First-principles data

N_O with added H near the a-HfO2/a-In2O3 interface, 0.6 angstroms inside the In2O3 (amorphous) from interface 1 by DFT-HSE06 (remark: one site in one model; a metastable level; the glass itself may hold the carrier; the passivant doesn't stay bonded at the defect; includes a wider rearrangement of the stack; this method missed its lab check) => transition level above valence band of amorphous In2O3 (+3/+2) 1.85 eV